Simulation summary

According to HSEsol+SOC, cubic Ti2WNi intermetallic (Fm-3m) has a lowest zone-center optical phonon frequency (negative if imaginary) of 203.1 cm^-1.